ordered Sn0.25Si0.75O2 in P3 was studied in DFT (PBEsol) (remark: doubtful: the cell and its end members may not have kept one structure), where its enthalpy of mixing ΔH_mix from the P6322 end members SiO2 and SnO2 equals 6.966 meV atom⁻¹.